r2SCAN predicts that fcc Ni has a B_0 of 220 GPa. In the lab, it shows a bulk modulus of 190 GPa (fcc).